Na2ClBr (P4/mmm)
functional: DFT-LDA
enthalpy of formation: -1.8 eV per atom

ordered Hf₀.₂₅Zr₀.₇₅O₂ (Pmm2, No. 25)
functional: MACE-MPA-0+D3(BJ) (machine-learned potential)
ΔE vs. Immm order: 0.223 meV per atom